DFT results

* non-crystalline SiC hydrogenated to 42 at.% H (cell formula Si40C44H60), reaction Si-C + HBr → Si-Br + H-C of one molecule with one Si-C bond, at one 1.88 Å bond picked for a low transition state, with the attacked Si bonded to 3 C and 1 Si, and the leaving C to 2 H and 2 Si at angles of 111°, 111° and 112° to the bond, before the molecule comes: r²SCAN+rVV10 (remark: the glass is a bond-switching model) Bader charge on the attacked Si atom 2.12 e, net atomic charge of the leaving C from Bader analysis -1.38 e